Q: What does HSE06 hybrid DFT give for a complex of Al at the Zr position and F at the O position in HZO (Pc, monoclinic) (polar orthorhombic phase, Hf and Zr in alternate (001) planes, charge -1, spin 1/2, on the O site with 1 Hf and 2 Zr at a mean 2.11 Å, about C1 symmetry, nucleus: Hf with 7 O at 2.05 to 2.28 Å, 3.29 Å from the atom with the most spin) (remark: hardly checked against measurements for such a metal; the isotropic part lacks core polarization)?
A: The isotropic component of the ¹⁷⁷Hf hyperfine tensor is -10.1 MHz and the dipolar ¹⁷⁷Hf hyperfine coupling constant T (A∥ = a_iso + 2T) is 3.69 MHz.

Task: estimate the rev-vdW-DF2 result for CH₃CH₂OH on C₆H₆/Mo(110) at a precoverage of 1.7 C₆H₆/nm² (1.75 nm² surface supercell) (remark: this method missed its lab check on clean surfaces; the clean surface's cell may differ in width).
Answer: weakening of adsorption relative to the clean surface (positive if weaker) 0.18 eV

Task: estimate the HSE06 hybrid DFT result for a vacancy on the Si site near the interface of SiO₂ and relaxed Si₀.₅Ge₀.₅ (001) (1.8 Å into the Si0.5Ge0.5 from interface 2, at a site bonded to 1 Ge + 1 O + 2 Si) (remark: one site in one model; the defect moves or rebonds away from this site; includes a wider rearrangement of the stack; not converged with the cell's size; this method missed its lab check).
Answer: thermodynamic charge transition level ε(+1/0) referenced to the Si₀.₅Ge₀.₅ valence band maximum 0.03 eV, E_CBM(Si₀.₅Ge₀.₅) − ε(+1/0) 0.90 eV, E_t − E_v (+1/0), a-SiO₂ 4.28 eV and (+1/0) charge transition level below the CBM of amorphous SiO₂ 3.19 eV

Q: What does r2SCAN meta-GGA give for interstitial-type O defect near the boundary of non-crystalline Al₂O₃ on non-crystalline InGa₃Zn₂O₈ (0.2 Å from interface 1 inside amorphous Al₂O₃, coordinated by 1 Ga + 1 O in the +1 charge state and by 2 Ga + 1 Zn in the -2 state) (remark: one site in one model; its depth differs with its charge; the same calculation in HSE06 missed its lab check)?
A: The effective correlation energy U (negative for negative-U behavior), charge state 0 is 0.66 eV and the effective correlation energy U (negative for negative-U behavior), charge state -1 is -0.36 eV.

Task: estimate the DFT (PBEsol) result for the band of the Ge-H stretch of GeH bonded to three Ge (one mode per cell) at the reacting site after the step AsH3(g) → AsH2* + H* (at the two atoms of one dimer (bare Ge and bare Ge)) on clean Si(001)-2×1, with its top two layers of Ge (2.4 nm² supercell) (remark: not checked against measurements; the product may have lower forms; rough, from few k-points).
Answer: in-plane IR intensity per cell (x + y) 60 km/mol

Task: estimate the B2GP-PLYP-D3(BJ)//ωB97X-D3(BJ) result for the gas-phase dissociative electron attachment e⁻ + W(CO)4(NCMe) → W(CO)4⁻ + MeCN (NCMe: acetonitrile) (remark: not checked against measurements).
Answer: E_th (thermochemical, 0 K) -0.32 eV

Task: estimate the HSE06 on r²SCAN geometries result for N in an interstitial site at the Si core of the sessile vacancy-type Frank partial in hexagonal silicon carbide (P6₃mc, hexagonal) (4H polytype, b = 1/4[0001], line direction ⟨11-20⟩, fault plane (0001), lowest-energy core found, one defect every 12.3 Å along the line) (remark: not checked against measurements).
Answer: charge transition level ε(0/-1) in the bulk, relative to the VBM 2.03 eV

Q: What does HSE06 on r²SCAN+rVV10 geometries give for B1-phase AlN with Ga occupying 8.33% and Gd occupying 8.33% of cation sites (no applied stress, one SQS realization with cell contents Al₄₀Ga₄Gd₄N₄₈) (remark: not checked against measurements; 4f levels left out)?
A: The valence band offset relative to the wurtzite phase (anion-aligned) is 0.51 eV and the conduction-band offset relative to the wurtzite phase, aligned at the anions is -0.06 eV.